First-principles data

compound; case; method; remark; vertical CTL from q = 0 to q = +1 with respect to the Al0.25Ga0.75N VBM [eV]; structural relaxation energy after vertical charging, q = 0 to q = +1 [eV]; configuration coordinate displacement ΔQ for the +1/0 transition [amu^½ Å]
N on O's site near the interface of SiO2 on the polar faces of Al0.25Ga0.75N; 1.1 Å into the amorphous SiO2 from interface 1, the metal face, (0001), of Al0.25Ga0.75N against SiO2, at a site bonded to 1 Al + 1 Si; HSE; "one site in one model; this method missed its lab check; includes rebonding"; -0.04; 1.71; 9.2